Computed values

| Compound | Space group | Functional | Result |
|---|---|---|---|
| CePtAl4Ge2 | R-3m | DFT-r2SCAN | N(EF) 0.26 per eV per atom |
| Sr3Ir4Ge4 | I-43m | DFT-r2SCAN | interband part of Im ε(ω) at a photon energy of 3 eV 9.8; interband part of Im ε(ω) at a photon energy of 5 eV 7.2 |
| GaGe3Pt4Sr2 | P-4m2 | DFT-r2SCAN | unscreened intraband plasma energy 4.58 eV; minimum unscreened ħω_p over polarizations 3.15 eV; lowest volume plasmon energy Ep 13.83 eV; Q_LSP (−ε′/ε″) at 633 nm 0.56; αs (opaque sample) 36 %; visible light transmittance of a 10 nm film 36 % |
| CoGa2Rh | P4/mmm | DFT-r2SCAN | volume per atom 12.7 Å3/atom |
| kappa-phase Mo4O3Zr9 | - | DFT-r2SCAN | distance between the nearest zirconium and oxygen atoms 2.23 Å; NN Mo–Mo separation 2.67 Å |
| Ga5Sc4Si2 | P2/m | DFT-r2SCAN | average interband contribution to Im(ε) in the 800–2500 nm range 37 |
| CoZrSbO6 | P42nm | r²SCAN+U | net magnetic moment μ 0.00 Bohr magnetons per atom |
| Cs2TeBr4Cl2 | I4/mmm | r²SCAN+rVV10 | electric field gradient Vzz at Br 36.3 ×10²¹ V/m²; bromine electric field gradient (EFG) asymmetry parameter 0.02; Br quadrupolar coupling constant CQ (absolute value) 271 MHz; highest Br NQR frequency 136 MHz; electric field gradient Vzz at Cl 16.2 ×10²¹ V/m²; chlorine electric field gradient (EFG) asymmetry parameter 0.00 |
| Fe7Mn2 | P-3m1 | DFT-r2SCAN | L* 74; CIELAB a* 0.00; b* 2; colour coordinate C* (CIELAB) 2 |
| I4InLiNa2 | Cmcm | r²SCAN+rVV10 | indium electric field gradient (EFG) asymmetry parameter 0.26; In quadrupolar coupling constant CQ (absolute value) 34.6 MHz; highest In NQR frequency 5.74 MHz |
| BiHfSe | C2/m | r²SCAN+rVV10 | absorption cross section per unit volume of a small sphere in water from 400 to 700 nm 20 μm²/μm³; absorption cross section per unit volume of a small sphere in water from 700 to 1350 nm 6.4 μm²/μm³ |
| As2Ca2CsRb | P4mm | r²SCAN+rVV10 | electric field gradient Vzz at Cs -2.58 ×10²¹ V/m²; cesium electric field gradient (EFG) asymmetry parameter 0.00; Cs quadrupolar coupling constant CQ (absolute value) 0.214 MHz; highest Cs NQR frequency 0.046 MHz; electric field gradient Vzz at Rb -1.66 ×10²¹ V/m²; rubidium electric field gradient (EFG) asymmetry parameter 0.00 |
| PdPt8Y3 | R3m | DFT-r2SCAN | intensity reflection coefficient at 450 nm 59 %; intensity reflection coefficient at 550 nm 58 %; intensity reflection coefficient at 633 nm 58 %; intensity reflection coefficient at 650 nm 57 % |
| MnCo3 | P4/mmm | DFT-r2SCAN | real part ε1 of the complex permittivity for 633 nm light -1.7; imaginary part of the relative permittivity at 633 nm 22 |
| RbPH2Cl8 | P-1 | r²SCAN+rVV10 | convex hull distance ΔE_hull 23 meV atom⁻¹; crystal binding energy relative to isolated atoms 2.63 eV atom⁻¹; density 2.45 g/cm^3 |
| MgPt6Zn5 | Immm | DFT-r2SCAN | G-modulus 71.1 GPa; elastic modulus (E) 189 GPa; Poisson's ratio (μ) 0.33; density 14.7 g/cm^3; bulk modulus of elasticity 185 GPa; universal anisotropy index A^U 0.75 |